When a free-standing (100) film of 6 cation layers cut from monoclinic (P21/c) Hf0.5Zr0.5O2 (Hf and Zr in alternate planes, with 1 × (O replaced by NH) on each face per 27 Å² cell) is calculated with r2SCAN+rVV10 (remark: not checked against measurements), the bond length averaged over cation layer 1 as counted from each of the two surfaces is 2.097 Å, the bond length averaged over cation layer 2 as counted from each of the two surfaces is 2.140 Å and the bond length averaged over cation layer 3 as counted from each of the two surfaces is 2.136 Å.
When the gas-phase dissociative electron attachment e⁻ + PhNO2 → C6H4NO2⁻ (SMILES O=[N+]([O-])c1[c]cccc1) + H (parent molecule: nitrobenzene) is calculated with ωB97M-V//ωB97X-D3(BJ) (remark: not checked against measurements), the thermodynamic threshold energy at 0 K is 2.83 eV.